Formula & System & Functional & Remark & Ta 4f7/2 core-level binding energy (CLBE, Fermi-level reference, aligned to one measured peak) [eV] & Ta 4f7/2 binding energy shift relative to the substrate peak [eV] \\
\hline
clean Ta(110) & surface Ta atom (bonded to 10 Ta, and to Ti of the adsorbate; 0.3 Å below the adsorbate-free surface's top heavy atom) beside the adsorbed product of the step TiCl3* → TiCl2* + Cl* (earlier: TiCl4 dissociates at its bond to Cl), adsorbate coverage of 0.81 per nm² & PBEsol ΔSCF on r2SCAN+rVV10 geometries & its lab check passed, but had no case like this; may be in another magnetic state; the product may have lower forms & 21.34 & -0.22 \\